First-principles data

According to rev-vdW-DF2, a neutral titanium monovacancy (site 4 of 4) in triclinic N6Ti4VZr (P1, #1) (36-atom cell, from the pure elements) (remark: doubtful: it includes the strain energy of another functional's geometry) has a formation energy of 2.80 eV.
At the HSEsol level, a neutral tin monovacancy in trigonal HfS2SnTe2 (P-3m1, #164) (24-atom cell) shows a N(E) within ~0.4 eV of EF of 0.195 states/eV per atom.
According to r2SCAN+SOC, Hf substituting for Ta in Ta2CoAl3 (R-3m) (1 in 8) has a ΔE_sub of -0.09 eV.
At the LDA level, copper on the nickel site (site 1 of 3) in orthorhombic CoFe3Ni3Pt (Fmmm, #69) (16.7% Cu) shows a N(E) within ~0.4 eV of EF of 1.085 states/eV per atom, a spin polarization near EF of -27.85 % and a largest on-site spin moment of 2.587 Bohr magnetons.